DFT results

RPBE at r²SCAN's lattice gives Sb on Si's site next to interstitial O in diamond cubic Si (space group Fd-3m) (charge +1, C1 but nearly Cs symmetry) a mean bond length d_O–Si from the defect O to its 2 nearest Si atoms (64-atom host supercell, 1×1×1 k-mesh) of 1.632 angstrom.

RPBE at r²SCAN's lattice predicts that $\mathrm{O_{i}}$–$\mathrm{Cl_{C}}$ in 4H-silicon carbide (4H polytype, charge state -1, point group Cs) (remark: further local modes may be missing) has an interatomic distance d_O–Si from the defect O, averaged over 2 adjacent Si atoms of 1.710 angstrom.